Crystal; Space group; Case; Functional; Result
Sc3Ir2Tl; P4/mmm; -; r²SCAN+SOC; cell volume per atom 18.8 A^3/atom
cinnabar cadmium(II) telluride; -; +2.4% biaxial strain in the (10-10) plane; Stillinger-Weber (force field); "E(ε) − E(0) 4.421 meV per atom; half-trace of the in-plane stress tensor (compression negative) 0.926 GPa"
GaTlF6; R-3; -; r²SCAN-L; ΔH_f -2.31 eV per atom
Mg2Cd3ZnSe6; P-4m2; -; optB88-vdW; conduction-band effective mass 0.11 m₀